Simulation summary

W on Ga's site near the interface of amorphous Al2O3 on β-Ga2O3(-201), 2.3 Å into the β-Ga2O3 from interface 1
functional: TASK
remark: one site in one model; shallow levels aren't counted
favored defect charge state with the Fermi level at E_V of β-Ga2O3: 3 e
most stable charge state q with Fermi level at the conduction-band minimum of β-Ga2O3: 0.00 e